{"formula": "wurtzite AlN", "sg": "P63mc", "case": "Mg on Al's site next to a vacancy of Al, charge -1, spin 3/2, about Cs symmetry, nucleus: Al with 4 N at 1.83 to 1.90 Å, 3.88 Å from the atom with the most spin, mean of 2 alike", "xc": "hybrid DFT (HSE06)", "quadrupole coupling eQVzz/h of ²⁷Al [MHz]": -6.64, "field-gradient asymmetry η": 0.66, "net spin on the atom (in its Voronoi cell) [electrons]": 0.003, "net s spin on the atom (in its PAW sphere) [electrons]": -0.003, "net p spin on the atom (in its PAW sphere) [electrons]": -0.004, "net d spin on the atom (in its PAW sphere) [electrons]": 0.004}
{"formula": "amorphous InGaZnO4 surface with 6.9 OH groups per nm²", "case": "band of the bend of OH bonded to Ga and In (the higher in wavenumber of 2 such; one mode per cell) at the reacting site after the step O-AlCl2* + H2O → O-AlCl(OH)* + HCl (earlier: AlCl3 monomer binds at O-H and loses Cl as HCl), 1.2 nm² supercell", "xc": "DFT (PBEsol)", "remark": "such values missed their lab check in r2SCAN+rVV10; one small patch, and a learned potential made the glass; the product may have lower forms", "harmonic wavenumber [cm-1]": 1112}
{"formula": "Ru", "sg": "Fm-3m", "case": "uniaxial tension along [100] superimposed on a constant hydrostatic pressure of 4 GPa, other stress components relaxed, stress and strain relative to the hydrostatic state", "xc": "RPBE", "true tensile stress (at 1% tensile strain) [GPa]": 3.15, "true tensile stress (at 2.5% tensile strain) [GPa]": 7.73, "true tensile stress (at 5% tensile strain) [GPa]": 15.6}
{"formula": "bare W(110)", "case": "band of the antisymmetric W-C stretch of C bonded to O and three W (one mode per cell) at the reacting site after the step Ru(dmbd)(CO)3 → Ru(dmbd)(CO)2* + CO* (dmbd = 2,3-dimethylbutadiene), 1.1 nm² cell", "xc": "rev-vdW-DF2", "remark": "such values missed their lab check in r2SCAN+rVV10; the product may have lower forms", "harmonic wavenumber [cm-1]": 416}
{"formula": "monoclinic ZrO2", "case": "pair made of tantalum substituting for zirconium and an oxygen interstitial, charge 0, spin 1/2, about C1 symmetry, nucleus: Zr with 8 O at 2.05 to 2.39 Å, 2.19 Å from the atom with the most spin", "xc": "r2SCAN on HSE06 geometries", "remark": "this charge is never the stable one; the isotropic part lacks core polarization; in a test radical the isotropic part was over 25% off the all-electron value", "axial ⁹¹Zr hyperfine coupling b (A∥ = a + 2b) [MHz]": 0.47}
{"formula": "α-Al2O3", "sg": "R-3c", "case": "Ga on Al's site next to La on Al's site, charge -2, atom: O with 2 Al at 1.77 to 1.86 Å and 1 La at 2.10 Å, 2.1 Å from the defect", "xc": "DFT (r2SCAN)", "Bader charge of O (ground state) [e]": -1.53, "change in the Bader charge of O (from the perfect crystal) [e]": 0.15}
{"formula": "amorphous Ta2O5 with a surface OH concentration of 4.7 per nm²", "case": "reaction O-H* + O-Zr(NMe2)3* → (O)2Zr(NMe2)2* + HNMe2 (later ligand exchange; following O-H* + Zr(NMe2)4 → O-Zr(NMe2)3* + HNMe2; the grafted Zr is bonded to two O and one OH of the surface), surface cell area 1.27 nm²", "xc": "r2SCAN+rVV10", "remark": "one patch of a glass that a learned potential made; the proton has already passed before the step; the saddle may be that of another motion; the starting fragment isn't quite the equation's", "Zr-N distance at the transition state (a bond that the reaction breaks) [Å]": 3.59, "lower bound on the transition state's imaginary frequency [cm-1]": 61}
{"formula": "Mo at the Cu/TaN coincidence phase boundary, (111) plane of Cu against the Ta-terminated (0001) plane of WC-type TaN", "case": "A = 0.66 nm² per solute, coincidence lattice of 4:3 surface meshes, azimuthal rotation 30°, TaN strained by -0.6% and -0.6%", "xc": "DFT (r2SCAN)", "remark": "this method missed its lab check; an idealized interface, with no sites tried inside the TaN; the host has moments that may be an artifact; the conductor would break within itself first", "Rice-Wang change in the work of separation per solute atom (negative if embrittling) (solute on the Cu fracture surface) [eV]": 1.14, "change in the work of separation per area (solute on the Cu fracture surface) [J/m²]": 0.27}
{"formula": "regular C-C bond with added N near the interface of SiO2 on the polar faces of 4H-SiC (model 4)", "case": "1.1 Å inside 4H-SiC from interface 1, SiO2/4H-SiC on the (0001) Si face", "xc": "DFT (r2SCAN)", "remark": "one site in one model; the passivant doesn't stay bonded at the defect; the defect moves or rebonds away from this site; includes a wider rearrangement of the stack; not checked against measurements", "binding energy (positive if bound) relative to a free N atom (charge 0 before and after) [eV]": 3.75, "binding energy (positive if bound) relative to a free N atom (Fermi level at the VBM of 4H-SiC) [eV]": 4.87, "binding energy (positive if bound) relative to a free N atom (Fermi level at mid-gap of 4H-SiC) [eV]": 3.75}
{"formula": "CH3CH2CH2CH2(ads) on HfSi(210) (Si-term., b < c < a)", "xc": "rev-vdW-DF2", "shortest bond from adsorbate C to surface Si [Å]": 1.97, "shortest bond from adsorbate C to surface Hf [Å]": 2.81, "shortest bond from adsorbate H to surface Hf [Å]": 2.22, "longest C-C bond length within the adsorbate [Å]": 1.54}
{"formula": "Ni3Si", "sg": "Pm-3m", "case": "Fe on Ni's site", "xc": "DFT (r2SCAN)", "Bader charge of Fe [e]": 0.32, "magnetic moment of Fe [μB]": 2.50, "relaxation volume [Å³]": 1.9, "shortest Fe-Ni distance [Å]": 2.45, "shortest Fe-Si distance [Å]": 2.49}
{"formula": "monoclinic HfO2", "sg": "P21/c", "case": "Mg on Hf's site next to W on Hf's site, charge +1, spin 1/2, about C1 symmetry, nucleus: Hf with 7 O at 2.04 to 2.24 Å, 2.24 Å from the atom with the most spin", "xc": "hybrid DFT (HSE06)", "remark": "this charge is never the stable one; the isotropic part lacks core polarization", "isotropic ¹⁷⁷Hf hyperfine coupling a [MHz]": -14.6, "axial ¹⁷⁷Hf hyperfine coupling b (A∥ = a + 2b) [MHz]": -0.68}
{"formula": "fully passivated Si(100)-2×1 with one OH on each dimer atom along one side of the row and one H on each along the other", "case": "band of the antisymmetric Mo-O stretch of O bonded to Mo (one mode per cell) at the reacting site after the step O-H* + O-MoO2Cl* → (O)2MoO2* + HCl (earlier: MoO2Cl2 binds at O-H and loses Cl as HCl), 1.2 nm² supercell", "xc": "r2SCAN+rVV10", "remark": "not checked against measurements; the product may have lower forms", "infrared intensity (per cell, field normal to the surface) [km/mol]": 78}
{"formula": "zinc-blende GeSi", "case": "interstitial chromium atom, ordered structure, charge state +1, 5 unpaired electrons, free-carrier scattering neglected", "xc": "HSE06 (partly with r2SCAN force constants) + T-matrix and Boltzmann transport", "remark": "the same calculation in r2SCAN missed its lab check on dopants that give free carriers; leaves out scattering by the defect's spin or reorientation; the real, disordered material conducts heat much less well", "lattice thermal conductivity at 300 K (1e17 defects/cm³) [W/(m K)]": 133, "lattice thermal conductivity at 300 K (1e18 defects/cm³) [W/(m K)]": 130, "lattice thermal conductivity at 300 K (1e19 defects/cm³) [W/(m K)]": 114, "lattice thermal conductivity at 300 K (1e20 defects/cm³) [W/(m K)]": 65.8, "lattice thermal conductivity at 300 K (1e21 defects/cm³) [W/(m K)]": 26.7}
{"formula": "SiH2CH3 adsorbed on a Ni/Si-terminated NiSi(111) slab already carrying 1.9 dmap per nm²", "case": "1.54 nm² cell, dmap: 1-dimethylamino-2-propoxide", "xc": "rev-vdW-DF2", "remark": "the layer has a lower arrangement that the search missed", "net Bader charge on the adsorbate [e]": -0.08, "work function change on adsorption [eV]": 0.59, "highest harmonic wavenumber of the adsorbate [cm-1]": 3008}
{"formula": "Ti2N", "sg": "P42/mnm", "case": "indium diffusion by exchange with a vacancy, on the Ti sublattice, in a pair with one Ti vacancy", "xc": "RPBE on r2SCAN geometries", "remark": "the same calculation in r2SCAN missed its lab check", "activation energy of diffusion at a fixed vacancy concentration [eV]": 1.24}